scalar-relativistic ωB97M-V gives a two-atom system of uncharged C and Nb in free space (lowest-energy state found, with respect to the isolated atoms) (remark: not checked against measurements) a pair interaction energy at an interatomic distance of 1.5 Å of -4.445 eV.

LAK on r2SCAN geometries predicts that an O atom (bonded to 4 In at 2.08 to 2.46 Å) in amorphous indium gallium oxide with an atomic In:Ga ratio of 2:1 (quenched, defect-free, sample ID 2) (remark: such values missed their lab check; a learned potential made the glass) has a NQCC C_Q for ¹⁷O of 3.10 MHz.

r2SCAN+rVV10//rev-vdW-DF2 gives Ni(Me-amd) adsorbed on Ni-terminated δ-Ni2Si(100) (axes b < a < c) (Me-amd: N,N'-dimethylacetamidinate) (remark: the same calculation in rev-vdW-DF2 missed its lab check) a formation energy ΔE$_{f}$ with respect to solid nickel and gaseous CH$_{4}$, NH$_{3}$ and H$_{2}$ of 3.29 eV.

ωB97X-D3(BJ) predicts that gaseous BH(NH3)⁺ (doublet, cation of: amminehydridoboron) has an E$_{ZPE}$ of 1.326 eV, a lowest harmonic vibrational wavenumber of 123 cm^-1 and a highest harmonic vibrational frequency of 3477 cm^-1.

r²SCAN gives an O dangling bond (backed by one Si) near the interface of SiO2 on Si(001) (3.8 Å into the amorphous SiO2 from interface 1, total charge 0, reaction: O-H + H′2 → O-H′ + HH′) (remark: one path at one site in one model; the reactants have a lower arrangement; the same calculation in HSE06 missed its lab check) an energy of the reaction's starting structure, taking the isolated uncharged passivated site plus H$_{2}$ in vacuum as zero of 0.08 eV.

scalar-relativistic ωB97M-V gives a two-atom system of uncharged Se and Ba in free space (different orbitals for different spins, lowest state found) (remark: unlike r2SCAN's) a 2M_S at R = 1.4 Å of 0.00.

HSE06 on r2SCAN geometries gives an In atom (bonded to 5 O; 3.33 Å from the defect) at an O vacancy holding one H (charge +1; as H on metal; the missing O was bonded to 3 In; nearest metals In at 2.0 Å, In at 2.5 Å, Zn at 2.8 Å, In at 2.9 Å and In at 3.3 Å) in amorphous indium gallium zinc oxide with an atomic ratio of In:Ga:Zn = 4:2:3 (remark: such values missed their lab check, which had only other elements; a learned potential made the glass) a nuclear quadrupole interaction constant C_Q(¹¹⁵In) of 205 MHz.

RPBE on r2SCAN geometries predicts that a recoiling O atom in SiO$_{2}$ (alpha-quartz lattice, 180-atom simulation box at 0 K, single 35.7 eV recoil event along [-0.37 -0.63 1 -0.83] from a site 2-fold coordinated by Si, 23° off head-on with a bonded neighbor, Si atom 1.5 Å along and 0.6 Å off the launch line) (remark: not checked against measurements) has a max. PE over trajectory frames (perfect lattice taken as zero) of 23.52 eV.

PBEsol at r2SCAN's lattice predicts that C on Al's site next to Ga on Al's site in alpha-Al2O3 (space group R-3c) (charge +1, C1 symmetry, local vibrational mode: the 2nd highest of 3) (remark: its lab check passed, but had no case like this) has a harmonic wavenumber ν̃ of 1383 cm^-1.

RPBE//rev-vdW-DF2 gives c-[C(CHCH$_{3}$)CHCH(O)CHCHCH]* + O* → c-[C(CHCH$_{2}$)CHCH(O)CHCHCH]* + OH* on Mo(111) (remark: not checked against measurements) a reaction energy with each species adsorbed separately of 0.17 eV.

PBE0-D3(BJ) gives the gas-phase reaction Co(Me-amd)2 → Co(Me-amd)(CH3) + CH3NCNCH3 (Me-amd: N,N'-dimethylacetamidinate) (remark: the same calculation in ωB97M-V missed its lab check on main-group barriers; the saddle lies below the separated products; a ground state's spin is unsure; a bond opens before this saddle, over an unknown barrier) a ΔH‡_298 (single step) of 231.9 kJ/mol and an Eyring activation entropy at 298 K and 1 bar (single step) of 12 J/(mol K).

PBEsol on r2SCAN+rVV10 geometries predicts that (La, Ga) co-substituted perovskite CaTiO$_{3}$ (1 La on Ca sites and 1 Ga on Ti sites per 8 formula units) (one SQS supercell relaxed to zero stress, P1 symmetry, pseudocubic a ≤ b ≤ c) (remark: not checked against measurements) has a mean Born effective charge Z*$_{aa}$ of Ti of 6.64 e, a mean Born effective charge Z*$_{bb}$ of Ti of 6.62 e, a mean Born effective charge Z*$_{cc}$ of Ti of 6.61 e, a mean Born effective charge Z*$_{aa}$ of Ga of 4.19 e, a mean Born effective charge Z*$_{bb}$ of Ga of 4.05 e and a mean Born effective charge Z*$_{cc}$ of Ga of 4.18 e.

RPBE//r2SCAN+rVV10 predicts that the reaction Ge-H* + SiMe3(NMe2) → Ge-SiMe3* + HNMe2 (ligand exchange on a hydrogen-ended surface) on H-terminated Ge(100)-(2×1) with one H per dimer atom (lateral cell area of 1.28 nm²) (remark: not checked against measurements) has a binding energy before reaction (negative if bound) of 0.32 eV, an E(separated products) − E(separated reactants) of 0.15 eV, an E$_{rxn}$ with the gaseous product still adsorbed, relative to the separated reactants of 0.27 eV and a desorption energy of the gaseous product of -0.12 eV.

transition-state theory on ωB97M-V//r2SCAN+rVV10 predicts that H2O adsorbed on a full inhibitor layer of methoxytrimethylsilane (bound by SiMe3(OMe) + H* → SiC3H9* + CH4O; 2.5 per nm²) on amorphous HfO2 with 6.7 OH per nm² (1.19 nm² cell) (remark: r2SCAN+rVV10 missed its lab check on layers' densities and losses; one patch of a glass that a learned potential made) has an activation energy for molecular desorption from the Arrhenius equation at 250 °C of 0.92 eV, a common logarithm of k$_{des}$ in s⁻¹ for the molecularly adsorbed species leaving intact at 150 °C of 5.6, a common logarithm of k$_{des}$ in s⁻¹ for the molecularly adsorbed species leaving intact at 250 °C of 7.7, a common logarithm of k$_{des}$ in s⁻¹ for the molecularly adsorbed species leaving intact at 350 °C of 9.1 and a common logarithm of k$_{des}$ in s⁻¹ for the molecularly adsorbed species leaving intact at 450 °C of 10.1.

r²SCAN predicts that wurtzite AlN with 16.7% Zn and 16.7% Zr on the cation sublattice ((0001) film, +3% epitaxial strain, one Al$_{32}$Zn$_{8}$Zr$_{8}$N$_{48}$ SQS supercell, single-domain state) (remark: not checked against measurements) has a piezoelectric constant e$_{33}$ of 2.85 C/m2, a piezoelectric constant e$_{31}$ of -0.42 C/m2, a piezoelectric constant e$_{15}$ of -0.10 C/m2 and a clamped-film piezoelectric coefficient e$_{31}$,f of -1.99 C/m2.

LAK on r2SCAN geometries gives a Zn atom (bonded to 4 O; to 5 O without the defect; 2.41 Å from the defect) at an O vacancy (charge +2; the missing O was bonded to 4 Zn; nearest metals Zn at 2.0 Å, Zn at 2.4 Å, Zn at 2.4 Å, Zn at 2.5 Å and Zn at 3.2 Å) in amorphous indium zinc oxide with an atomic In:Zn ratio of 1:5 (remark: such values missed their lab check; a learned potential made the glass; includes a lasting rearrangement of the glass) a ⁶⁷Zn C_Q of 23.0 MHz.